Calculated properties

Formula  Case  Functional  Remark  Energy change on adsorption of the intact molecule (negative if bound) [eV]
a-SiO2 (4.1 OH/nm²)  ZrCl4 adsorbed on a full inhibitor layer of (dimethylamino)trimethylsilane (bound by SiMe3(NMe2) + H* → SiC3H9* + C2H7N; 2.8 per nm²), 1.45 nm² cell  optB88-vdW//r²SCAN+rVV10  not checked against measurements; one patch of a glass that a learned potential made; the slab has a lower form  -0.69
bare (110) face of tungsten  (cyclopentadienyl)tris(dimethylamido)hafnium adsorbed on a full inhibitor layer of butyl(dimethylamino)dimethylsilane (bound by SiMe2(nBu)(NMe2) → SiC8H20N* + ½ H2; 2.0 per nm²), 1.48 nm² cell  rev-vdW-DF2//r²SCAN+rVV10  not checked against measurements  -0.83
non-crystalline Si3N4 with 4.3 surface NH2 and 4.3 surface NH per square nanometer  tricarbonyl(trimethylenemethane)ruthenium adsorbed on a full inhibitor layer of acetic acid (bound by AcOH + NH2* → C2H3O2* + NH3; 4.3 per nm²), less one molecule per cell,, 1.16 nm² cell  HSE06-D3(BJ)//r²SCAN+rVV10  not checked against measurements; one patch of a glass that a learned potential made; the slab has a lower form  -0.66
bare (0001) face of ruthenium  bis(ethylcyclopentadienyl)ruthenium adsorbed on a full inhibitor layer of methoxytrimethylsilane (bound by SiMe3(OMe) → SiC4H11O* + ½ H2; 2.5 per nm²), less one molecule per cell,, 1.57 nm² cell  rev-vdW-DF2//r²SCAN+rVV10  not checked against measurements  -0.79
bare Cu(111)  RuO4 adsorbed on a full inhibitor layer of butanoic acid (bound by nPrCOOH → C4H7O2* + ½ H2; 6.1 per nm²), less one molecule per cell,, 1.48 nm² cell  optB88-vdW//r²SCAN+rVV10  not checked against measurements; it binds more strongly between the inhibitors; the adsorbed precursor is ionized, so this holds only at about one per cell  -0.85